Relaxed structures from a DFT study of the aqueous half-reaction [WO2Cl2(OH)2]²⁻ + e⁻ ⇌ [WO3Cl2]³⁻ + H2O

They can include metastable forms and fragments. Learned potentials proposed many of the starting structures.

A dissolved species (2 Cl, 3 O and 1 W atoms, charge -3, doublet), relaxed in B3LYP-D4 in a continuum of water:
6
pbc="F F F"
W 0.051 0.004 0.014
Cl 0.077 2.45 -0.715
Cl 0.104 -2.437 0.764
O -1.737 -0.174 -0.539
O 1.278 -0.375 -1.274
O 0.225 0.532 1.749

A dissolved species with 12 outer waters (2 Cl, 24 H, 15 O and 1 W atoms, charge -3, doublet), relaxed in B3LYP-D4 in a continuum of water:
42
pbc="F F F"
W 1.99 -0.902 -3.82
Cl 0.056 0.75 -4.148
Cl 3.919 -2.492 -3.525
O 0.786 -2.162 -3.095
O 2.139 -1.031 -5.644
O 2.734 0.255 -2.66
O 1.237 -0.66 3.119
H 0.849 -0.802 4.007
H 0.509 -0.913 2.504
O -1.019 -1.122 1.584
H -1.241 -1.992 1.167
H -1.62 -1.002 2.353
O 0.771 2.314 -0.031
H 0.012 1.732 -0.251
H 0.838 2.252 0.95
O -0.167 -0.968 5.576
H -0.001 -0.303 6.264
H -0.12 -1.822 6.035
O -2.316 -0.459 3.928
H -3.159 -0.783 4.279
H -1.632 -0.683 4.604
O 3.277 1.091 -6.857
H 2.874 0.284 -6.429
H 2.913 1.829 -6.327
O -1.529 -1.822 -2.079
H -0.596 -1.914 -2.517
H -1.523 -0.939 -1.658
O -1.919 2.171 3.189
H -2.133 1.258 3.497
H -2.168 2.748 3.926
O 0.841 2.078 2.758
H 1.045 1.124 2.906
H -0.124 2.148 2.943
O -1.408 0.578 -0.486
H -2.251 1.045 -0.38
H -1.321 0.006 0.321
O -1.519 -3.368 0.106
H -1.551 -2.841 -0.746
H -2.406 -3.745 0.206
O 2.039 3.018 -5.137
H 1.374 2.37 -4.809
H 1.518 3.675 -5.622

A dissolved species with 12 outer waters (2 Cl, 24 H, 15 O and 1 W atoms, charge -3, doublet), relaxed in B3LYP-D4 in a continuum of water:
42
pbc="F F F"
W -0.247 0.498 0.884
Cl 0.123 2.748 -0.225
Cl -0.629 -1.701 2.016
O -2.02 0.587 0.467
O 0.785 -0.342 -0.462
O 0.645 1.09 2.34
O -2.684 0.123 -2.113
H -2.465 0.274 -1.154
H -2.049 0.707 -2.588
O -2.061 -2.432 -2.758
H -2.782 -2.981 -2.415
H -2.309 -1.499 -2.511
O -1.307 2.213 3.961
H -0.567 1.783 3.465
H -2.116 1.802 3.575
O 2.483 -2.622 2.026
H 1.519 -2.461 1.992
H 2.816 -2.247 1.174
O 2.802 -0.165 3.464
H 2.778 -1.045 3.032
H 2.03 0.307 3.065
O -3.521 1.088 2.638
H -3.015 0.912 1.794
H -4.146 1.793 2.413
O -1.247 4.416 2.233
H -1.29 3.691 2.9
H -0.849 3.984 1.453
O -0.776 1.85 -3.22
H 0.043 1.295 -3.228
H -0.675 2.344 -2.383
O 0.346 -2.817 -1.389
H 0.464 -1.92 -0.959
H -0.504 -2.738 -1.877
O 1.513 0.377 -2.831
H 1.227 0.163 -1.871
H 2.222 1.031 -2.744
O 3.25 -1.284 -0.249
H 2.337 -0.868 -0.277
H 3.291 -1.755 -1.103
O 2.533 -2.269 -2.976
H 2.301 -1.321 -3.087
H 1.752 -2.608 -2.472

A dissolved species with 12 outer waters (2 Cl, 26 H, 16 O and 1 W atoms, charge -3, doublet), relaxed in B3LYP-D4 in a continuum of water:
45
pbc="F F F"
W -0.612 3.596 -0.787
Cl 0.37 1.41 -2.081
Cl 1.511 3.115 0.631
O 0.319 4.603 -1.885
O -2.107 3.278 -1.693
O -1.147 4.741 0.454
O -1.397 1.897 0.543
H -0.829 1.495 1.261
H -1.772 1.13 0.019
O 0.633 -1.681 1.667
H 0.782 -2.45 2.27
H 1.226 -1.88 0.91
O 2.111 -2.955 -0.368
H 2.2 -3.792 0.206
H 2.975 -2.865 -0.806
O -0.224 -4.063 -1.46
H -0.183 -4.946 -1.057
H 0.642 -3.66 -1.217
O -0.026 7.221 0.625
H -0.435 6.322 0.582
H -0.306 7.573 1.482
O -2.272 -0.092 -0.998
H -1.542 0.062 -1.627
H -2.059 -0.961 -0.564
O 1.081 -4.073 2.992
H 1.827 -4.072 3.616
H 1.474 -4.475 2.156
O 0.191 0.89 2.446
H 0.422 -0.037 2.187
H 0.918 1.446 2.105
O -2.132 2.081 -4.141
H -2.215 2.557 -3.279
H -1.286 1.618 -4.027
O 2.613 -6.938 0.553
H 2.366 -5.966 0.661
H 2.377 -7.316 1.418
O -1.678 -2.413 0.279
H -1.254 -3.038 -0.354
H -0.926 -2.129 0.85
O -3.669 2.894 1.881
H -2.873 2.558 1.413
H -4.087 2.099 2.245
O 3.067 2.794 -3.103
H 3.68 2.056 -3.238
H 2.25 2.369 -2.767
